First-principles data

Q: What does PBEsol ΔSCF on r2SCAN+rVV10 geometries give for a Si atom (bonded to 3 H and N, and to O of the surface) of intact adsorbed trisilylamine on clean m-ZrO2(-111) (θ = 0.75 nm⁻²) (remark: not checked against measurements; at best metastable, as a reacted form is lower)?
A: The Si 2p3/2 binding energy shift relative to Si bonded to 3 H and N in gas-phase SiH3(NSi2H6) is -1.50 eV.

Q: What does ωB97X-D3(BJ) give for the gas-phase ligand exchange SiH2I2 + AlI3 → SiHI3 + AlHI2?
A: The entropy of activation at 298 K with respect to the free reactants (singlet channel, 1 bar standard state) is -191.1 J/(mol K) and the ZPE contribution to ΔH‡ relative to the separated reactants on the singlet surface is 1.5 kJ/mol.

Q: What does HSE06-D3(BJ)//r2SCAN+rVV10 give for the etch step (*CH2)SiF(CH3)2 + HF(g) → *CH3 + SiF2(CH3)2(g) (HF breaking the last Si-C back bond) on α-cristobalite SiO2(101) surface with 4.9 single silanols/nm² (simulation box with 1.63 nm² in-plane area)?
A: The lowest unoccupied energy level of the slab relative to vacuum after the reaction step and removal of any gaseous product is -1.27 eV.

Q: What does PBE0-D3(BJ)//ωB97X-D3(BJ) give for the gas-phase abstraction TiCpCl3 + GeH3 → TiCpCl2 + GeH3Cl (remark: the same calculation in ωB97M-V missed its lab check on transition metals' reaction enthalpies)?
A: The ΔH_rxn at 298 K is -63.3 kJ/mol.

Q: What does rev-vdW-DF2 give for a bilayer of α-In2Se3-type Al2Se3 (fourfold side down) in AbBcA BcCaB stacking (sites lettered from the bottom, anions in capitals) (remark: not checked against measurements; rough, as the gap is nearly or fully closed)?
A: The E_v vs. top-surface vacuum level is -6.631 eV and the CBM vs. vacuum (top surface) is -6.538 eV.

Q: What does HSE06 on r2SCAN geometries give for an O atom (bonded to 2 Ga and 1 Zn; 3.48 Å from the defect) at interstitial H (charge -1; as a hydroxyl; nearest metals Ga at 2.3 Å, Zn at 2.4 Å, Zn at 2.6 Å, Zn at 2.7 Å and Zn at 2.9 Å) in amorphous GaZnO_x (Ga/Zn = 1/1) (remark: such values missed their lab check; a learned potential made the glass; metals trap two of the electrons)?
A: The C_Q(¹⁷O) is 5.37 MHz.

Q: What does PBEsol on HSE06 geometries give for the complex formed by substitutional aluminum on the hafnium site and substitutional niobium on the hafnium site (Al_{Hf}–Nb_{Hf}) in monoclinic HfO2 [P21/c, monoclinic] (charge +1, spin 1/2, about C1 symmetry, nucleus: Nb with 7 O at 1.94 to 2.27 Å, part of the defect, 4.04 Å from the atom with the most spin) (remark: not checked against measurements; a lower, rearranged state exists)?
A: The ⁹³Nb quadrupolar coupling constant (C_Q) is -82.7 MHz.

Task: estimate the optB88-vdW on rev-vdW-DF2 geometries result for an ordered monolayer of the amine C18H39N (R-NH2 → RNH2*, R = octadecyl) on bare (10-10) surface of GaN (grafting density 2.43 molecules/nm², 2 per simulation cell) (remark: not checked against measurements; protons moved, so the layer isn't quite the equation's product).
Answer: ΔE_rxn per molecule (vs uncoated surface + gas, negative if favourable) -4.03 eV

Q: What does r2SCAN give for Ga at the Σ11 (332)[1-10] symmetric tilt grain boundary in bcc Mo (substituting for Mo 0.7 Å from the boundary plane, one solute atom per 0.93 nm²) (remark: this method missed its lab check)?
A: The segregation energy relative to a substitutional site in bulk Mo (negative = favorable segregation) is -0.56 eV.

Task: estimate the ωB97X-D3(BJ) result for the reaction of WOF4 with SiH2Cl2 to form WO(SiHCl2)F3 and HF in the gas phase.
Answer: Δ_rS(298 K, 1 bar) -2.8 J/(mol K) and zero-point energy correction to the reaction enthalpy -2.3 kJ/mol

Q: What does HSE06 on r2SCAN geometries give for an In atom (bonded to 5 O; 3.31 Å from the defect) at interstitial H (charge -1; as a hydroxyl; nearest metals In at 2.5 Å, In at 2.6 Å, In at 2.8 Å, In at 2.9 Å and In at 3.3 Å) in amorphous InZnO_x (In/Zn = 1/2) (remark: such values missed their lab check, which had only other elements; a learned potential made the glass; metals trap two of the electrons, and in HSE06 such forms are almost never as stable as charge +1; includes a lasting rearrangement of the glass)?
A: The QCC C_Q for In-115 is 323 MHz.

Q: What does r2SCAN molecular dynamics give for the recoil ejection of ZnCl from the surface of initially bare wurtzite ZnO(10-10), then modified (O replaced by 2 Cl: 4.5 per nm²) (kick along the outward normal to the group ZnCl as a whole with ligands that it shared with its neighbours, which has 1 Zn-O, 2 Zn-Cl and 1 Cl-Zn bonds to the surface and whose Zn lies 1.23 Å below the highest atom, 1.34 nm² cell at 0 K) (remark: not checked against measurements; may be off, as the trajectory didn't conserve energy well; the threshold for a recoil of one of its atoms alone could be quite different)?
A: The threshold recoil energy at which the Zn leaves as Zn2Cl4 is 9.01 eV.

Q: What does binary-encounter-Bethe (BEB) theory on G0W0 levels//ωB97X-D3(BJ) give for gaseous SiH(CF3) (name: hydrido(trifluoromethyl)silicon) (remark: this method missed its lab check)?
A: The total electron ionization (EI) cross-section maximum is 8.59 Å².

Q: What does rev-vdW-DF2 give for the band of the O-H stretch of weakly hydrogen-bonded OH bonded to three La (the lower in wavenumber of 2 such; one mode per cell) at the reacting site before the step O-H* + MoO2Cl2 → O-MoO2Cl* + HCl on hydroxylated hexagonal La2O3(0001) with 10.0 × 10¹⁴ OH per cm² (computational cell 1.2 nm² in area) (remark: such values missed their lab check in r2SCAN+rVV10; one of several forms of this termination)?
A: The harmonic vibrational wavenumber ν̃ is 3582 cm^-1.

Q: What does r2SCAN give for the 12 Zn atoms in In-Ga-Zn oxide (amorphous, 4:1:1 metal atomic ratio) (quenched sample no. 5, free of defects) (remark: such values missed their lab check; a learned potential made the glass)?
A: The site-averaged absolute value of C_Q for ⁶⁷Zn (all Zn sites) is 17.1 MHz, the mean absolute value of C_Q (e²qQ/h) for ⁶⁷Zn in the 6 ZnO4 polyhedra is 19.1 MHz and the mean absolute value of C_Q (e²qQ/h) for ⁶⁷Zn in the 6 ZnO5 polyhedra is 15.2 MHz.

Task: estimate the HSE06 result for substitutional rhenium on the silicon site (Re_{Si}) in zircon-type ZrSiO4.
Answer: d_min(Re–O), q = +3 1.69 Å, off-center displacement of Re (charge state +3) 0.01 Å, d_min(Re–O), q = +2 1.74 Å, off-center displacement of Re (charge state +2) 0.00 Å, d_min(Re–O), q = +1 1.79 Å and off-center displacement of Re (charge state +1) 0.01 Å

Task: estimate the LAK ΔSCF on r2SCAN geometries result for the metal atom (of those within 4 Å) whose 1s level changes most at an O vacancy (charge +2) in amorphous GaZnO_x (Ga/Zn = 1/2) (remark: not checked against measurements; a learned potential made the glass; without the cell's charged background, about 0.2 eV higher per unit of positive charge; most sites include a lasting rearrangement of the glass).
Answer: avg. ΔBE(Zn 2p) (25 Zn sites, vs. mean Zn BE of the defect-free film) 0.51 eV, min. ΔBE(Zn 2p) (25 Zn sites, vs. mean Zn BE of the defect-free film) -1.04 eV, maximum ΔE_B(Zn 2p) over 25 Zn-occupied sites, referenced to the mean for Zn in the defect-free film 1.09 eV, ΔE_B(Zn 2p) relative to the Zn average in the defect-free film (mean of the 14 sites coordinated to 3 O) 0.72 eV and ΔE_B(Zn 2p) relative to the Zn average in the defect-free film (mean of the 11 sites coordinated to 4 O) 0.24 eV

Task: estimate the BEEF-vdW on rev-vdW-DF2 geometries result for an ordered monolayer of the carboxylic acid C3H6O2 (R-COOH → RCOO* + ½ H2, R = ethyl) on bare RuAl(110) (3.19 molecules per nm², 2 per cell) (remark: this kind of calculation missed its lab check; r2SCAN+rVV10's magnetism here may be an artefact; such changes were mostly too negative).
Answer: ΔΦ -0.91 eV

Q: What does r2SCAN + harmonic transition-state theory give for an O vacancy near the interface of orthorhombic Hf0.5Zr0.5O2(100) on amorphous Al2O3 (2.3 Å into the amorphous Al2O3 from interface 1, total charge +1, reaction: H in the O vacancy → the vacancy + H on a nearby anion) (remark: one path at one site in one model; only H's modes are counted; no tunnelling; not checked against measurements)?
A: The hydrogen/deuterium rate ratio of the forward reaction at 125 °C is 1.6 and the hydrogen/deuterium rate ratio of the forward reaction at 400 °C is 1.5.

Q: What does HSE06 on r2SCAN geometries give for an O atom (bonded to 1 In and 3 Ga; 2.83 Å from the defect) at an O vacancy holding two H (charge 0; as two H on metals; the missing O was bonded to 3 Ga and 1 Zn; nearest metals Ga at 1.7 Å, Ga at 2.0 Å, Ga at 2.4 Å, Zn at 2.7 Å and Ga at 3.5 Å) in In-Ga-Zn oxide (amorphous, 1:4:1 metal atomic ratio) (remark: such values missed their lab check; a learned potential made the glass)?
A: The C_Q(¹⁷O) is 2.09 MHz.

Task: estimate the r2SCAN on HSE06 geometries result for the complex formed by substitutional vanadium on the silicon site and interstitial carbon in 4H-SiC (4H polytype, charge +2, spin 1/2, on the quasi-cubic site of Si, about Cs symmetry, nucleus: C with 3 Si at 1.86 to 1.91 Å and 1 V at 1.89 Å, 1.89 Å from the atom with the most spin, mean of 2 alike).
Answer: local spin population from Voronoi analysis 0.035 electrons

Task: estimate the RPBE//r2SCAN+rVV10 result for the reaction In* + iPrOH(g) → In(OiPr)* + H* (on O) at a top In atom (originally bonded to 5 O) on clean (111) surface of bixbyite In2O3 (periodic surface cell, 1.78 nm² in area) (remark: not checked against measurements; a state may be metastable).
Answer: energy change on ligand uptake -0.49 eV

Q: What does RPBE on r2SCAN+rVV10 geometries give for single Mn atom on suspended single-layer 1T-SnS2 with one V_S in the top face (remark: not checked against measurements; may not be converged; assumes that the spin changes freely; a lower state that displaces an atom of the sheet isn't counted)?
A: The E_b for penetration through the sheet, from the most stable site is 1.65 eV.

Q: What does PBEsol give for an NbOI2-type monolayer of NbOClI (Cl above, I below) (in a form that is antipolar, with alternate rows of cells reversed, on the polar form's lattice) (remark: not checked against measurements)?
A: The relative energy vs. the polar state is -0.2 meV per 8-atom cell.